| formula | case | theory | remark | E_a from the adsorbed state [eV] | saddle-point energy relative to the isolated reactants [eV] |
|---|---|---|---|---|---|
| OH-terminated amorphous SiO2 (4.1 OH nm⁻²) | reaction O-H* + Ta(NtBu)(NMe2)3 → O-Ta(NtBu)(NMe2)2* + HNMe2 (Ta(NtBu)(NMe2)3 = (tert-butylimido)tris(dimethylamido)tantalum), 1.45 nm² of surface per supercell | HSE06-D3(BJ)//r²SCAN+rVV10 | r2SCAN+rVV10 missed its lab check on barriers; a lower path may exist; one patch of a glass that a learned potential made; the saddle may be that of another motion; the slab has a lower form | 0.13 | -1.39 |